Calculated properties

C2 Hf1 Ti2 (01-15) surface (R-3m, No. 166) by r2SCAN → surface energy 2.04 J/m2
Mg7 Ni1 O48 Ta16 (100) surface (Fmmm, No. 69) by r2SCAN → surface energy 1.26 J/m2
In9 Ir4 Nd11 (120) surface (Cmmm, No. 65) by r2SCAN → surface energy 1.04 J/m2
ScW24Mo7 (Fm-3m), (211) surface by r2SCAN → surface energy 3.53 J/m2
Fe3 Ga1 Pt4 (100) surface (P4/mmm, No. 123) by r2SCAN → surface energy 1.99 J/m2
Zr2Ge (P-62m), (0001) surface by r2SCAN → surface energy 1.85 J/m2
Ni3 S8 (10-11) surface (R-3, No. 148) by r²SCAN+rVV10 → surface energy 0.62 J/m2
Ag3AsSe4 (Pmn21), (110) surface by r²SCAN+rVV10 → surface energy 0.35 J/m2